[PET-OMAD-S (machine-learned potential)] α-germanium monotelluride (R3m, no. 160), uniaxial strain ε = +2% along [11-20]: elastic strain energy = 1.831 meV atom⁻¹, longitudinal stress in uniaxial tension (+) or compression (−) = 1.094 GPa